Calculated properties

TmMoO4Cl [C2/m] was studied in r2SCAN, where its occupation n_3p per Cl atom equals 5.5 and its occupied Cl 3p band center relative to the valence band maximum equals -1.12 eV. Hf2Al6Si [C2/m, No. 12] was studied in r2SCAN, where its L* equals 82, its redness (a*) equals 1, its CIELAB b* equals -2 and its metric chroma C*ab equals 2. Within r2SCAN, ScTiNi2Sn2 [R3m, No. 160] is found to have a first-neighbor distance r(Ni–Sn) of 2.51 Å, a first-neighbor distance r(Ti–Ni) of 2.56 Å and a first-neighbor distance r(Sc–Ni) of 2.64 Å. Within HSE06, K3Na2F6 [C2/m, No. 12] is found to have a calculated VBM–CBM gap of 0.00 eV.